Simulation summary

crystal	symmetry	theory	result
Ba2PoO4	I4/mmm, tetragonal	HSE	theoretical band gap 0.92 eV
Mn8La21Si7C12	Fm-3m, cubic	r²SCAN	volume 22.1 Å³/atom
Ru6Ta5Sb	Immm, orthorhombic	r²SCAN	volume 15.8 Å³/atom
ScHfCS	P-3m1	r²SCAN	colour CIELAB (L*) 65; colour CIELAB (a*) 3; colour CIELAB (b*) -2; colour CIELAB (C*) 3